{"compound": "CoRuCu10", "space_group": "Cm, no. 8", "method": "PBEsol", "net magnetic moment μ [μB per atom]": 0.16}
{"compound": "HfZr2Ga2", "space_group": "P4/mbm, no. 127", "method": "LDA", "remark": "doubtful: it includes the strain energy of another functional's geometry", "formation energy [eV per atom]": -0.55}
{"compound": "SnGe2STe2", "space_group": "P3m1, no. 156", "system": "neutral S-site vacancy, cell size N_atoms = 24", "method": "MS0", "net μ_spin per cell [μ_B]": 0.049, "largest single-site spin moment (m_max) [μ_B]": 0.005}
{"compound": "Si5C", "space_group": "P-4m2, no. 115", "method": "r2SCAN", "near-Fermi-level density of states (DOS, window half-width ≈ 0.4 eV) [states/eV per atom]": 0.039}
{"compound": "Gd6AsO8", "space_group": "Cm", "system": "far pair", "method": "r2SCAN", "net μ_spin per cell [μ_B]": 84, "largest single-site spin moment (m_max) [μ_B]": 6.921}
{"compound": "LaW8C9", "space_group": "R3m, no. 160", "system": "distant dopant pair", "method": "PBEsol", "near-Fermi-level density of states (DOS, window half-width ≈ 0.4 eV) [states/eV per atom]": 0.359}
{"compound": "Co2Cu5 (100) surface", "space_group": "C2/m, no. 12", "system": "film thickness 4.1 Å", "method": "LDA", "computed energy band gap [eV]": 0.00}
{"compound": "Sr3In4Ga2", "space_group": "C2/m", "system": "(010) surface, 4.9 Å film", "method": "HSE06", "E_vac − EF [eV]": 3.25}
{"compound": "ZrTi2WN2", "space_group": "Amm2", "method": "MS0", "near-Fermi-level density of states (DOS, window half-width ≈ 0.2 eV) [states/eV per atom]": 0.527}
{"compound": "MoPt2Si3", "space_group": "Pmc2_1, no. 26", "system": "neutral Pt-on-Si antisite (next to 2 Mo, 4 Pt and 2 Si), 24-atom cell, μi = μi(pure element)", "method": "HSE06", "remark": "doubtful: it includes the strain energy of another functional's geometry", "energy of formation [eV]": 2.31}
{"compound": "Pt3In4", "space_group": "R-3m, no. 166", "method": "r2SCAN", "near-Fermi-level density of states (DOS, window half-width ≈ 0.4 eV) [states/eV per atom]": 0.396}
{"compound": "ordered W0.5Mo0.5S1.5Te0.5", "space_group": "R3m, no. 160", "system": "neutral Te-on-Mo antisite, 54-atom cell, μi = μi(pure element)", "method": "LDA", "remark": "doubtful: it includes the strain energy of another functional's geometry", "energy of formation [eV]": 5.04}
{"compound": "Sc3Ru2Al", "space_group": "P4/mmm, no. 123", "method": "r2SCAN+SOC", "near-Fermi-level density of states (DOS, window half-width ≈ 0.2 eV) [states/eV per atom]": 0.466}
{"compound": "Mg3Au12In", "space_group": "P4/mmm, no. 123", "system": "neutral interstitial Au, cell size N_atoms = 32", "method": "r2SCAN", "maximum host-atom displacement [Å]": 1.310}
{"compound": "stannite-type copper zinc tin sulfide", "system": "O substituting for S, substitution level 1/16", "method": "HSE03", "computed widest DOS gap near the Fermi level EF [eV]": 0.866, "computed E_LUMO − E_HOMO [eV]": 0.866}
{"compound": "SnCdSe2", "space_group": "R3m", "method": "PET-MAD-S 1.6+D3(BJ) (machine-learned potential)", "cell volume per atom [Å³/atom]": 29.9}